Calculated properties

When tetragonal PbRaLi$_2$Se$_4$ (I$\bar{4}$2m) is calculated with HISS, the C$_{13}$ is 22.55 GPa, the C$_{33}$ is 41.05 GPa, the C$_{44}$ is 16.38 GPa, the polycrystalline Poisson's ratio ν (Hill average) is 0.288, the polycrystalline P-wave velocity is 3.149 km/s and the isotropic aggregate V$_S$ is 1.717 km/s.

We ran HSE06 on rhombohedral FeV$_3$Nb$_2$ (R$\bar{3}$m) (+3% (0001) biaxial strain, out-of-plane dimension fixed) and found that its softest optical mode frequency at q = 0 (negative if unstable) is 106.8 cm-1.

When trigonal Pt$_2$HfS$_4$Se$_2$ (P$\bar{3}$m1) is calculated with optB86b-vdW (remark: without LO-TO splitting), the highest optical phonon frequency at Γ is 321 cm-1.

We ran optB88-vdW on La2PdCuGe2 (P-6m2) and found that its density of electronic states g(E) within roughly 0.2 eV on either side of the Fermi level is 0.567 states/eV per atom.

When ZrAg5O3 (P31m) is calculated with r2SCAN (remark: without LO-TO splitting), the highest optical phonon frequency at Γ is 682 cm-1.

We ran r2SCAN on tetragonal TlCs$_4$I$_4$Cl (I4) (uniaxial strain ε = +0.8% along [100]) and found that its average volume per atom is 53.8 Å^3/atom.

We ran PBEsol on cubic VLi$_3$Te$_4$ (P$\bar{4}$3m) and found that its birefringence (n$_e$ − n$_o$) is 0.000.

We ran r2SCAN+D3(BJ) on tetragonal SnAl$_2$Te (I$\bar{4}$2d) and found that its average volume per atom is 29.9 Å^3/atom.